Computed values

| crystal | case | theory | remark | energy of the overall reaction per atom removed [eV] |
|---|---|---|---|---|
| defective α-AlF3(01-12) surface with one AlF3 added as an ad-unit | reaction Al* + 3 F* + 3 SiI4(g) → AlI3(g) + 3 SiFI3(g) at the added Al atom (originally bonded to 5 F), surface area of 1.92 nm² per cell | ωB97M-V//r²SCAN+rVV10 | r2SCAN+rVV10 missed its lab check on which materials etch | 2.56 |
| surface-fluorinated α-Al2O3(0001), 15.3 F nm⁻² | reaction Al* + 3 F* + 2 Hacnac(g) → Al vacancy + AlF(acnac)2(g) + 2 HF(g) (acnac = 4-iminopent-2-en-2-olate) at a top Al atom (originally bonded to 3 O and 3 F), surface area of 1.37 nm² per cell | HSE06-D3(BJ)//r²SCAN+rVV10 | r2SCAN+rVV10 missed its lab check on which materials etch | 3.70 |